Computed values

B₂Cr (space group P6₃/mmc, hexagonal) by HSE06 (remark: without LO-TO splitting) => top optical phonon 1076 cm-1
TaCu3 (space group P4/mmm) by BEEF-vdW => density of states within about 0.2 eV of the Fermi level 0.613 states/eV per atom, mean Fermi velocity 4.977 10⁵ m/s
O₆Sr₂TiZr (space group Pm, monoclinic) by PBEsol (remark: without LO-TO splitting) => top optical phonon 824 cm-1
KBaBi (space group F-43m) by N12-SX => calculated smallest direct gap 1.738 eV
NiSe2 (space group P-3m1), +2.4% biaxial strain in the (0001) plane by PBEsol+DMFT => largest lasting moment of a d shell in the paramagnet 0.095 μB, largest instantaneous moment of a d shell 1.082 μB, mass enhancement of the quasiparticles 1.167
Mo₂PtS₈W (space group P6̄m2, hexagonal) by BEEF-vdW => calculated band gap 0.00 eV
CsO₃RbSn₂ (space group R3̄m, rhombohedral), biaxially strained by -2.4% in the (101̄0) plane by r2SCAN (remark: without LO-TO splitting) => top optical phonon 707 cm-1
HfRu2In (space group Fm-3m) by rSCAN => calculated band gap 0.00 eV
AuPdTi (space group I4mm, tetragonal) by HSE06 => volume 15.9 Å³/atom
W2SeSTe2 (space group Pm) by optPBE-vdW => volume 23.6 Å³/atom
AlGeMn₂ (space group I4mm, tetragonal) by OFR2 => volume 13.2 Å³/atom
Mg3ZnO4 (space group Pmmm) by PET-OMAD-S+D3(BJ) (machine-learned potential) => volume 9.2 Å³/atom
Al₃CuNbW (space group R3m, rhombohedral) by HSE06 => density of states within about 0.2 eV of the Fermi level 0.238 states/eV per atom
AgCuF₈Sr₂ (space group Fmmm, orthorhombic) by PBEsol => elastic Debye temperature 316.1 K
Cs₂F₄O₂Os (space group C2/m, monoclinic) by BEEF-vdW => calculated smallest direct gap 1.391 eV
Al₃Ga₂P₂Sb₃ (space group R3m, rhombohedral) by HSE06 => calculated smallest direct gap 0.987 eV, hole mass (harmonic mean over directions) 0.181 m_e
BSe (space group R3̄m, rhombohedral) by HSE06+D3(BJ) => calculated band gap 2.67 eV
GePb₅Sn₂ (space group Pm, monoclinic) by r2SCAN => volume 37.8 Å³/atom
ZrSeTe (space group C2/m), +1.6% uniaxial strain along [100] by rVV10 (remark: without LO-TO splitting) => top optical phonon 222 cm-1
BaPdLiIn (space group R3m) by HSE06 (remark: without LO-TO splitting) => top optical phonon 369 cm-1
InPd₂Ta (space group P4/mmm, tetragonal) by r2SCAN => density of states within about 0.2 eV of the Fermi level 0.630 states/eV per atom, mean Fermi velocity 5.122 10⁵ m/s, Drude plasma energy (mean over directions) 6.076 eV, Drude plasma energy (in the basal plane) 6.250 eV, Drude plasma energy (along c) 5.712 eV, resistivity times mean free path, ρλ (mean over directions) 8.819 10⁻¹⁶ Ω m²
Ir₂Si (space group Fm3̄m, cubic) by HSE06 => energy of formation -0.60 eV/atom
MnTa (space group Pm3̄m, cubic) by PET-OMAD-S (machine-learned potential) (remark: without LO-TO splitting) => top optical phonon 219 cm-1
TiSiC2 (space group R3m), +1% uniaxial strain along [0001] by HSE06 => calculated band gap 2.04 eV